DFT results

When the band of the antisymmetric Mo-F stretch of F bonded to Mo (one mode per cell) at the reacting site before the step O-MoF5* + H2O → O-MoF4(OH)* + HF (earlier: MoF6 binds at O-H and loses F as HF) on hydroxylated monoclinic HfO2(-111), with 2.3 terminal OH and 2.3 bridging OH per nm² (1.3 nm² cell) is calculated with GGA-PBEsol (remark: other bonds also changed, which the equation doesn't show), the mean length of the stretching bonds is 1.845 Å.

When an O atom (in C4H11HfO3; bonded to C and Hf; one of 2 alike) of the adsorbed product of the step O-Hf(OEt)3* + H2O → O-Hf(OH)(OEt)2* + EtOH (earlier: Hf(OEt)4 monomer binds at O-H and loses OEt as EtOH) on α-cristobalite SiO2(101) surface with 4.9 single silanol groups per nm² (adsorption density 0.61 nm⁻²) is calculated with r2SCAN ΔSCF on r2SCAN+rVV10 geometries (remark: not checked against measurements; the product may have lower forms), the core-level O 1s binding-energy shift (relative to O bonded to C and Hf in gaseous Hf(OEt)4, a mean over 4 such atoms) is 0.39 eV, the initial-state part of the O 1s shift (relative to O bonded to C and Hf in gaseous Hf(OEt)4, a mean over 4 such atoms) is 0.93 eV and the final-state (screening) part of the O 1s shift (relative to O bonded to C and Hf in gaseous Hf(OEt)4, a mean over 4 such atoms) is -0.54 eV.